Computed values

amorphous InGaZnO4 with 6.9 OH groups/nm², Si atom (bonded to 3 Cl and Si) of intact adsorbed Si2Cl6, coverage 0.86 × 10¹⁴ cm⁻²
functional: r2SCAN+rVV10
remark: one small patch, and a learned potential made the glass; the surface is metastable, as it has a lower form; at best metastable, as a reacted form is lower; a bond of the surface opens
shortest Si–Cl bond length: 2.05 Å
distance from Si to its farthest bonded Cl neighbor: 2.22 Å
bond distance R(Si–Si): 2.40 Å
height above the topmost non-hydrogen atom of the adsorbate-free surface: 1.7 Å

α-cristobalite SiO2(101) slab bearing 4.9 single silanols (≡Si-OH) per square nanometer of surface, gain peak (mostly the antisymmetric deformation of CH3 bonded to C) in the infrared difference spectrum (after less before, reacting groups only, field normal to the surface, 20 cm-1 line width) of the step O-H* + Mo(NtBu)2(NMe2)2 → O-Mo(NtBu)2(NMe2)* + HNMe2, slab model with a cell area of 1.6 nm²
functional: r2SCAN+rVV10
remark: such values missed their lab check in r2SCAN+rVV10; the product may have lower forms
harm. freq.: 1482 cm^-1